Computed values

We ran r2SCAN ΔSCF on r2SCAN+rVV10 geometries on an O atom (in C5H2F6O2; bonded to H and C; donating an H bond to O) of reacted hexafluoroacetylacetone (enol) (inserted into a surface Ge-Si bond) on Si0.5Ge0.5(100) slab with one Si-bound OH and one Ge-bound H per dimer, alternating between the two sides of the row (θ = 0.82 nm⁻²) (remark: not checked against measurements; one random arrangement of the alloy; other products may be lower) and found that its core-level O 1s binding-energy shift relative to O bonded to H and C in gaseous Hhfac is -2.61 eV, its initial-state part of the O 1s shift (relative to O bonded to H and C in gaseous Hhfac) is -1.34 eV and its final-state (screening) part of the O 1s shift (relative to O bonded to H and C in gaseous Hhfac) is -1.27 eV.
We ran r2SCAN+rVV10 on a C atom (bonded to 3 H and In; one of 2 alike) of intact adsorbed InMe3 on bare amorphous Al2O3 (coverage 0.90 per nm²) (remark: one small patch, and a learned potential made the glass; partly dissociated, with a bond stretched by over 18%; at best metastable, as a reacted form is lower) and found that its bonded C–H distance is 1.09 angstrom, its bonded C–In distance is 2.13 angstrom and its vertical distance above the highest heavy atom of the adsorbate-free surface is 1.8 angstrom.
We ran r2SCAN+rVV10 on the band of the bend of CH bonded to two C and Ru (mixed with the C-C stretch of CH bonded to two C and Ru; the 3rd highest in wavenumber of 6 such; 2 modes per cell) at the reacting site after the step RuCp2 → Ru(C5H5)* + C5H5* on bare rhodium (111) substrate (slab model with a cell area of 1.0 nm²) (remark: such values missed their lab check in r2SCAN+rVV10; the product may have lower forms) and found that its intensity-weighted centroid of the harmonic frequencies is 1066 cm^-1.
When SiI3 adsorbed on Si-terminated hexagonal MoSi2(10-11) is calculated with RPBE//rev-vdW-DF2 (remark: the same calculation in rev-vdW-DF2 missed its lab check; the surface itself rearranges; an adsorbate has partly split), the formation energy taking HI(g), SiH4(g) and H2(g) as reference states is -1.87 eV.
We ran harmonic transition-state theory on r2SCAN+rVV10//rev-vdW-DF2 on the reaction Ru(Me-amd)2(CO)2* → Ru(Me-amd)(CO)2* + Me-amd* on Ru(10-15) precovered with 5.9 CH3 per nm² (1.69 nm² cell, Me-amd: N,N'-dimethylacetamidinate) (remark: the same calculation in rev-vdW-DF2 missed its lab check on clean surfaces' barriers; the layer rearranges into a higher form than its reference, and a lower one may exist; the search may have missed a lower arrangement of the layer; may be too fast, as any rise to the separated fragments isn't counted) and found that its log10 kf(200 °C) in s⁻¹ is 12.5, its log10 kf(300 °C) in s⁻¹ is 12.7, its log10 kf(400 °C) in s⁻¹ is 12.8 and its log10 of the probability of reaction per impinging gas molecule at 300 °C, provided the layer does not block it is 0.0.
We ran rev-vdW-DF2//r2SCAN+rVV10 on the reaction HBr(g) → HBr(surface, split or whole) on initially bare ZrO2(-111) (monoclinic phase) + 10.5 HBr/nm² adsorbed (in-plane supercell area: 1.33 nm2) (remark: not checked against measurements; a rebuilt layer, which a real surface needn't reach) and found that its mean differential reaction energy over the coverage step from 6.8 per nm² to this coverage is -0.11 eV.
We ran ωB97X-D3(BJ) on gaseous CoFCl(tmeda)⁻ (triplet, in loosely held pieces, anion of: chlorofluoro(tetramethylethylenediamine)cobalt) and found that its d(Co–F) is 1.832 angstrom, its d(Co–Cl) is 2.170 angstrom and its minimum interatomic separation between Co and N is 4.367 angstrom.
We ran PBEsol ΔSCF on HSE06 geometries on a Si atom (bonded to 4 O at 1.59 to 1.77 Å; 3.9 Å from the defect's centre; 3.0 Å into the amorphous SiO2 from the interface) at an O vacancy (charge +2; 4.6 Å into the amorphous SiO2 from the interface) in a stack of 4H-SiC(1-100)/SiO2 interface structure (remark: atoms' shifts narrowly missed their lab check; one small model of the interface; atoms move off their sites; the frozen core made Si's shifts 12% too large in test molecules; includes this model's interface dipole; not converged with the cell's size) and found that its Si 2p core-level shift relative to the mean binding energy inside defect-free 4H-SiC is 3.55 eV and its ΔE_init(Si 2p) relative to the mean binding energy inside defect-free 4H-SiC is 2.30 eV.
We ran BEEF-vdW on rescaled rev-vdW-DF2 geometries on inward migration of B at the (111) surface of ferromagnetic Ni (2.1 B/nm², most stable site at depth ≤ 2.15 Å → most stable site at 2.15–4.3 Å depth) (remark: not checked against measurements) and found that its overall ΔE‡ (no ZPE correction) is 1.67 eV.
When the intermediate in the aqueous cleavage of the Hf-O bond of Hf(OH)3-OHf(OH)3 (a cluster model of HfO2) by H3PO4 (6 further explicit waters, etchant at 1 mol/L, a path on which the metal first binds the new group; at this point: with the bond whole and a new group other than water on the metal) is calculated with B3LYP-D4/C-PCM, the d(Hf–O) for the bond to the leaving group is 2.131 angstrom.
When a C atom (in C12H29N3Ta; bonded to 3 H and C; 4.4 Å above the adsorbate-free surface's top heavy atom; one of 5 alike) of reacted Ta(NtBu)(NEt2)3 (split into C12H29N3Ta (on Si) and C4H10N (on Si)) on adsorbate-free Si(100) with buckled Si-Si dimers in a p(2×2) arrangement (θ = 0.42 nm⁻²) is calculated with r2SCAN ΔSCF on r2SCAN+rVV10 geometries (remark: not checked against measurements; other products may be lower), the core-level C 1s binding-energy shift (relative to C bonded to 3 H and C in gaseous Ta(NtBu)(NEt2)3, a weighted mean over 9 such atoms) is 0.70 eV, the initial-state part of the C 1s shift (relative to C bonded to 3 H and C in gaseous Ta(NtBu)(NEt2)3, a weighted mean over 9 such atoms) is 1.78 eV and the final-state (screening) part of the C 1s shift (relative to C bonded to 3 H and C in gaseous Ta(NtBu)(NEt2)3, a weighted mean over 9 such atoms) is -1.08 eV.
We ran HSE06 on r2SCAN geometries on GaSb (F-43m) with Cd on 6.25% of the Ga sites (1.1×10²¹ cm⁻³) (periodic array of neutral dopants, at the undoped r2SCAN+rVV10 lattice, no spin-orbit coupling) (remark: not checked against measurements) and found that its valence band maximum relative to the Fermi level is 0.364 eV and its EC − EF is 1.162 eV.
We ran transition-state theory with Eckart tunneling on ωB97M-V//ωB97X-D3(BJ) on the gas-phase protolysis MoHCp2F + HF → MoCp2F2 + H2 (remark: this method missed its lab check on rates) and found that its log10(k∞/k_coll) at 100 °C is -27.5, its log10(k∞/k_coll) at 200 °C is -22.4, its log10(k∞/k_coll) at 300 °C is -19.0 and its log10(k∞/k_coll) at 400 °C is -16.7.
When a C atom (bonded to 3 H and Si; one of 3 alike) of intact adsorbed SiHMe3 on fluorinated (-111) surface of monoclinic HfO2 with 18.3 F atoms per nm² (θ = 0.76 nm⁻²) is calculated with r2SCAN on r2SCAN+rVV10 geometries (remark: the surface is metastable, as it has a lower form; a bond of the surface opens), the initial-state Bader charge of C (no core hole) is -0.81 e, the Bader charge on core-ionised C, counting the hole's positive charge is -1.42 e and the core-hole-induced increase in the adsorbate's Bader electron count (overestimates CT) is 0.08.
When the bound C–vacancy pair, with the vacancy on the Hf site, in hafnium diboride (P6/mmm, hexagonal) (C coordinated to 3 B, host B in off-lattice positions) is calculated with PBEsol on rescaled r2SCAN geometries (remark: not checked against measurements), the binding energy Eb between the vacancy and the C interstitial (zero-point vibrations omitted, positive if binding is favourable) is 1.79 eV and the C–vacancy binding energy (relative to interstitial C, positive for attraction, with r2SCAN ZPE correction) is 1.84 eV.
When a surface W atom (bonded to 10 W, and to C of the adsorbate; 0.1 Å above the adsorbate-free surface's top heavy atom; one of 3 alike) beside the adsorbed product of the step Co(C5H5)(CO)* → Co(C5H5)* + CO* (earlier: CoCp(CO)2 dissociates at its bond to CO) on bare W(110) slab (θ = 0.88 nm⁻²) is calculated with r2SCAN+rVV10 (remark: the product may have lower forms), the length of the shortest tungsten–tungsten bond is 2.73 angstrom, the largest bond length d(W–W) is 3.18 angstrom and the bond length between surface W and adsorbate C is 1.98 angstrom.
When the etch step (*Ge)SiH3 + HF(g) → *GeH + SiH3F(g) (HF breaking the last Si-Ge back bond) on Ge(111) surface with each topmost Ge atom bonded to one H atom (lateral cell size: 1.25 nm²) is calculated with r2SCAN+rVV10 (remark: this method missed its lab check on barriers), the barrier height ΔE‡ above the adsorbed pre-reaction complex is 1.45 eV, the transition-state energy relative to the separated reactants is 1.27 eV and the backward barrier from the surface-bound products is 2.21 eV.
When Hhfac adsorbed on Al/Cu-terminated θ-CuAl2(101) (Hhfac: hexafluoroacetylacetone (enol)) is calculated with detailed balance with unit sticking on optB88-vdW//rev-vdW-DF2 (remark: the same calculation in rev-vdW-DF2 missed its lab check on binding energies), the lg(k_des/s⁻¹) at T = 200 °C is -3.0, the lg(k_des/s⁻¹) at T = 300 °C is 0.7 and the lg(k_des/s⁻¹) at T = 400 °C is 3.3.
We ran GGA-PBEsol on the band of the antisymmetric deformation of SiH3 bonded to O (mixed with the umbrella of SiH3 bonded to O; Si-O stretch of O bonded to Ga and Si; the higher in wavenumber of 2 such; one mode per cell) at the reacting site before the step O-SiH3* + H2O → O-SiH2(OH)* + H2 (earlier: SiH3(NiPr2) binds at O-H and loses NiPr2 as HNiPr2) on amorphous InGaZnO4 slab bearing 6.9 OH per square nanometer of surface (slab model with a cell area of 1.2 nm²) (remark: not checked against measurements; one small patch, and a learned potential made the glass; rough, from few k-points) and found that its absolute IR intensity A per cell (E ∥ surface, both directions summed) is 190 km/mol.
When Pca2₁ Hf0.5Zr0.5O2 with 12.5% Ti on the cation sites (film constrained in plane to the (001) net of the polar phase, biaxially strained by 0%, own lowest-energy orientation, alloy modeled by one Hf14Zr14Ti4O64 SQS) is calculated with HSE06 on r2SCAN+rVV10 geometries (remark: not checked against measurements), the relative energy with respect to the ferroelectric Pca2_1 film is 0.0 meV per formula unit.
We ran r²SCAN on vacancy-mediated migration of Ta in vanadium aluminum carbide (P63/mmc, hexagonal) (on the Al sublattice, in a pair with one Al vacancy) and found that its magnetic moment of Ta at the transition state is 0 μB, its relaxation volume ΔV_rel at the transition state is 2.2 Å^3, its d_min(Ta-V) at the TS is 2.51 angstrom and its d_min(Ta-Al) at the TS is 2.56 angstrom.
When dissociation of adsorbed MoOCl4 into MoOCl3* and Cl* on Si-terminated Mo3Si(110) bearing 5.9 CH3 per nm² (periodic surface cell of 1.35 square nanometres) is calculated with optB88-vdW//rev-vdW-DF2 (remark: the same calculation in rev-vdW-DF2 missed its lab check on clean surfaces' barriers; the layer rearranges into a higher form than its reference, and a lower one may exist; no saddle, and the path may rise further), the apparent activation energy along the proposed path, relative to the reactant in the gas phase is -2.26 eV.
When the reaction SiH3N(CH3)2* → N(CH3)2* + SiH3* on Si-terminated MnP-type RhSi(011) (axes b < a < c) precovered with 3.8 PF3 per nm² (periodic surface cell of 1.58 square nanometres) is calculated with harmonic transition-state theory on RPBE//rev-vdW-DF2 (remark: the layer rearranges into a higher form than its reference, and a lower one may exist; an adsorbed state may be short-lived; it may split as it lands; the barrier may be far too high, as the path may not begin at the reactant's lowest pose; only an estimate, as no saddle converged; may be too fast, as any rise to the separated fragments isn't counted; the reactant is unbound in this method, so this means little), the log10 kf(200 °C) in s⁻¹ is 9.2, the log10 kf(300 °C) in s⁻¹ is 9.9 and the log10 kf(400 °C) in s⁻¹ is 10.3.
We ran PBEsol on HSE06 geometries on Li_i–N_O in monoclinic gallium oxide (charge +1, spin 1/2, on the O site with 3 Ga at a mean 1.87 Å, about C1 symmetry, nucleus: Ga with 3 O at 1.84 to 1.87 Å and 1 N at 1.89 Å, 1.89 Å from the atom with the most spin) and found that its CQ(⁶⁹Ga) is 15.4 MHz and its ∫(ρ↑ − ρ↓) dV over the atom's Voronoi cell is 0.001 electrons.
When Ir(cod)Cp adsorbed on Ir(211) precovered with 7.7 NH per nm² (1.82 nm² cell, cod: 1,5-cyclooctadiene) is calculated with RPBE//rev-vdW-DF2 (remark: the same calculation in rev-vdW-DF2 missed its lab check on clean surfaces), the formation energy (against Ir(cod)Cp(g)) is 2.49 eV and the change in adsorbate binding energy from the clean surface (positive = weakened, negative = strengthened) is 3.77 eV.
We ran r²SCAN on a Zn atom (bonded to 4 O; 3.37 Å from the defect) at an O vacancy (charge +2; the missing O was bonded to 4 Zn; nearest metals Zn at 1.5 Å, Zn at 1.9 Å, Zn at 2.8 Å, Zn at 2.9 Å and Zn at 3.0 Å) in indium zinc oxide (amorphous, 1 In per 3 Zn) (remark: not checked against measurements; a learned potential made the glass; includes a lasting rearrangement of the glass; without the cell's charged background, about 0.2 eV higher per unit of positive charge; with the core hole its sign may differ) and found that its Zn 1s binding energy shift in the initial-state approximation, relative to the Zn mean in the pristine film is 0.14 eV and its initial-state Zn 1s core-level shift (CLS) from the same atom's binding energy in the pristine structure is 0.45 eV.
When a single Ir adatom at an A step (with a square microfacet) of Pt(111) is calculated with transition-state theory on PBEsol (remark: the same calculation in r2SCAN+rVV10 missed its lab check on barriers; functionals disagree on its spin; the prefactor is assumed, and may be tenfold off; only a scale, as the barrier is under 3 kT), the rate constant k(250 °C) per path for descent of the step by the exchange mechanism is 3.3e+11 s⁻¹ and the rate constant k(400 °C) per path for descent of the step by the exchange mechanism is 5.4e+11 s⁻¹.
We ran r²SCAN on a Zn atom (bonded to 4 O; 3.97 Å from the defect) at an O vacancy (charge 0; the missing O was bonded to 2 In and 2 Zn; nearest metals Zn at 1.5 Å, Zn at 1.6 Å, In at 2.3 Å, In at 2.6 Å and Zn at 2.9 Å) in amorphous In-Zn oxide (In:Zn = 1:2) (remark: such values missed their lab check; a learned potential made the glass) and found that its ⁶⁷Zn NQCC (C_Q) is 23.3 MHz and its asymmetry parameter η of the electric field gradient tensor is 0.35.
When an Al atom (in C2H5Al; bonded to C, and to 2 N and Ga of the surface) of reacted AlEt3 (split into C2H5Al (on Ga and N) and 2 × C2H5 (on Ga)) on bare GaN(10-10) (coverage 1.01 per nm²) is calculated with HSE06 ΔSCF on r2SCAN+rVV10 geometries (remark: not checked against measurements; other products may be lower), the aluminum 2p3/2 binding energy minus that of aluminum bonded to 3 carbon atoms in gaseous AlEt3 is 0.20 eV.
When Y-doped layered hexagonal Al0.67Sc0.33N (16.7% of cation sites, layers held flat) (epitaxially strained to the (0001) plane of the wurtzite phase at +1% biaxial strain, single Al24Sc16Y8N48 SQS) is calculated with r2SCAN+rVV10 (remark: not checked against measurements), the a is 3.438 angstrom and the lattice constant c is 4.596 angstrom.
We ran DFT-LDA on sphalerite-type Al0.75Sc0.25N with Zn and Si occupying 4.17% and 4.17% of the cation sublattice, respectively (zero stress, one Al32Sc12Si2Zn2N48 special quasirandom structure (SQS)) (remark: not checked against measurements) and found that its a is 4.455 angstrom.
We ran r²SCAN on an O vacancy with Mg in place of Hf beside it near the interface of amorphous HfO2 on amorphous SiO2 (within non-crystalline HfO2, 1.2 Å from interface no. 1) (remark: one site in one model; one charge is only metastable; the glass itself may hold the carrier; a nearby site is lower; a lower state of another sort isn't counted; the same calculation in HSE06 missed its lab check) and found that its +1/0 CTL referenced to the VBM of amorphous HfO2 is -0.78 eV.